Within DFT-r2SCAN, the Ba(Ca) defect in perovskite CaTiO₃ (Pnma) (on 1 of 8 sublattice sites) is found to have a lattice constant a of 5.487 Å, a lattice constant b of 7.678 Å, a lattice constant c of 5.428 Å, a mean distance from the doped site to its 8 nearest neighbours of 2.693 Å and a change in volume per atom of 2.626 %. Within DFT-r2SCAN, Ga substituting for Al (next to 2 Ir and 6 Rh) in IrRh5Al6 (C2/m) (1 in 18) is found to have a lattice constant a of 4.218 Å, a lattice constant b of 12.65 Å, a lattice constant c of 5.963 Å, a mean distance from the doped site to its 8 nearest neighbours of 2.587 Å and a change in volume per atom of 0.142 %. Within r2SCAN+D3(BJ), NbW₃S₇Se (Cm) is found to have a lattice constant a of 25.31 Å, a lattice constant b of 3.227 Å and a lattice constant c of 5.594 Å. SrAg5Se4 (Immm) was studied in DFT-PBEsol, where its lattice constant a equals 4.218 Å, its lattice constant b equals 7.731 Å and its lattice constant c equals 14.12 Å.